crystal & symmetry & system & method & result \\
\hline
N2 O1 Ti6 (10-10) & #162 & film thickness 13.4 Å & HISS & theoretical VBM–CBM gap 0.0 eV \\
intermetallic TiMoMn$_{4}$ & #216 & Fe substitutional on Mn (Fe$_{Mn}$), substitution level 1/16 & HSE & average DOS within approximately ±0.4 eV of the Fermi level 0.806 states/eV per atom \\
manganese nickel oxide (Mn$_{2}$NiO$_{8}$) & #147 & sheet, layer count 1 & DFT-LDA & electron affinity (EA) 7.4 eV \\
lanthanum tantalate (1 1 0) & #36 & film thickness 3.8 Å & r²SCAN & γ$_{surf}$ 0.8 J m⁻² \\